Calculated properties

orthorhombic TlF (001) surface [No. 57], TlF-terminated, with TlF beneath, from the bulk band edges / r²SCAN+rVV10 / E_vac − E_VBM: 6.00 eV
Y6Co2Zn [Immm], (100) surface, ending in Y over Y and Y2Co2Zn / r2SCAN / outward displacement of the outermost Y atoms relative to the slab centre: -0.45 angstrom
cubic Y₃ScO₆ [No. 206], N_O center / HSE06 (remark: further charges may be stable) / (+3/+2) level relative to the valence band maximum: 1.35 eV / (+3/+2) level's depth below the conduction band minimum: 4.01 eV / (+2/0) level relative to the valence band maximum: 1.71 eV / (+2/0) level's depth below the conduction band minimum: 3.66 eV / (0/−1) level relative to the valence band maximum: 2.37 eV / (0/−1) level's depth below the conduction band minimum: 2.99 eV
BaLaAgSe2S [Cmcm], Mg on La's site, in the growth that favours it most / r²SCAN+rVV10 with HSE06 band edges (remark: further charges may be stable) / formation energy ΔEf with the Fermi level at the center of the bandgap: 0.65 eV
monoclinic C₂H₃KS₃ (100) surface [No. 14], H-terminated, with 2 H, C and 2 S beneath, from the bulk band edges / HSE06 / E_vac − E_VBM: 5.44 eV
rhombohedral Li₇TaO₆ [No. 146], Ni_Li center, on the 9b lattice site at 0.02, 0.73, 0.56 / r²SCAN with HSE06 band edges / (0/−1) level relative to the valence band maximum: 4.45 eV / (0/−1) level's depth below the conduction band minimum: 1.65 eV
orthorhombic TlF₃ (100) surface [No. 62], F-terminated, with 2 F, Tl and F beneath, from the bulk band edges / r2SCAN / electron affinity (EA): 8.71 eV
hexagonal Ho₂In (0001) surface [No. 194], terminated by a half layer of Ho, with HoIn beneath / r2SCAN / directionally averaged tensile surface stress: 0.9 N/m
orthorhombic Mg₂GeSiN₄ [No. 31], Si_Ge center, growth conditions giving the lowest defect formation energy / r²SCAN with HSE06 band edges / charge-state 0 formation energy (EF at the VB maximum): 0.15 eV
monoclinic Cu₃POSe₃ (001) surface [No. 8], terminated by a half layer of Cu, with Se beneath, from the bulk band edges / r2SCAN / E_vac − E_VBM: 4.50 eV
tetragonal Ag₂BeSnSe₄ [No. 82], Sb_Sn center / r²SCAN+rVV10 with HSE06 band edges / E_ZPL (hole capture, initial charge 0): 0.82 eV / Franck-Condon shift dFC for capture of a hole by a center of charge 0: 0.22 eV / average vibrational quantum for hole capture by a center of charge 0: 25 meV / lower limit of the Huang-Rhys parameter for hole capture at q = 0: 8.9 / classical hole capture barrier from the configuration coordinate diagram (initial charge 0): 0.39 eV / photoluminescence peak energy for radiative recombination of a valence-band hole with the defect in charge state 0: 0.59 eV
ilmenite-type MnGeO₃ (101̄1) surface, O-terminated, with Ge beneath / r²SCAN+U / unoccupied surface-state depth (Ec − Ess): 0.17 eV / directionally averaged tensile surface stress: 0.5 N/m
triclinic La₂Si₂O₇ [No. 1], F_O center, Wyckoff site 1a, x = 0.64, y = 0.04, z = 0.01 / r²SCAN with HSE06 band edges (remark: further charges may be stable) / unpaired-spin count for q = +1: 0.00 / unpaired-spin count for q = 0: 1
monoclinic BaSi(PO₄)₂ (100) surface [No. 12], O-terminated, with O beneath, from the bulk band edges / r2SCAN / E_vac − E_VBM: 9.23 eV
monoclinic Pr₂Ni₅B₄ (201̄) surface [No. 12], B-terminated, with Pr beneath / r2SCAN / workfunction: 3.60 eV
monoclinic KPO₃NH₃ (010) surface [No. 14], terminated by 3 O, with PH₃ beneath / r2SCAN / occupied surface-state energy referenced to the valence band top: 0.77 eV / unoccupied surface-state depth (Ec − Ess): 0.18 eV / directionally averaged tensile surface stress: -0.2 N/m